Simulation summary

* Ba2Cu3O4Br2 (I4/mmm), compare: mixture: PBEsol DFT energy gap at the PBEsol level 0.00 eV
* SnCd2S4 (Imma), compare: mixture: PBEsol DFT energy gap at the PBEsol level 0.16 eV
* Cd(OH)Cl·4H2O (P1), compare: mixture: PBEsol DFT energy gap at the PBEsol level 3.21 eV
* AlLiC (Pnma), compare: mixture: PBEsol DFT energy gap at the PBEsol level 0.84 eV
* CdZrF6 (Fm-3m), compare: mixture: PBEsol DFT energy gap at the PBEsol level 6.04 eV
* UY2Ba3O9 (P63/mmc), compare: mixture: PBEsol DFT energy gap at the PBEsol level 1.95 eV
* OsLaI (P-3m1), compare: mixture: PBEsol DFT energy gap at the PBEsol level 0.00 eV
* PdRhAs (Pnma), compare: mixture: PBEsol DFT energy gap at the PBEsol level 0.00 eV
* Pd3Sb (Fm-3m), compare: mixture: PBEsol DFT energy gap at the PBEsol level 0.00 eV
* CdYCsTe3 (R3m), compare: structure: PBEsol DFT energy gap at the PBEsol level 1.20 eV
* Heusler BiPd2Y, compare: mixture: PBEsol DFT energy gap at the PBEsol level 0.00 eV
* BiNdBa2O6 (P21/c), compare: mixture: PBEsol (remark: 4f levels left out) DFT energy gap at the PBEsol level 2.03 eV
* Li4SbS2Br3 (P21/m), compare: mixture: PBEsol DFT energy gap at the PBEsol level 1.80 eV
* double perovskite barium lutetium tantalate, compare: mixture: PBEsol DFT energy gap at the PBEsol level 3.38 eV
* La2NaPS2 (P-3m1), compare: mixture: PBEsol DFT energy gap at the PBEsol level 1.02 eV
* PtBrCl (P-1), compare: mixture: PBEsol DFT energy gap at the PBEsol level 0.73 eV
* K4TeI2 (P4122), compare: mixture: PBEsol DFT energy gap at the PBEsol level 1.85 eV